tetragonal CsPbCl2Br (space group P4/mbm), (100)-oriented surface, 7.7-Å-thick slab | SCAN+rVV10 | ionization potential: 6.26 eV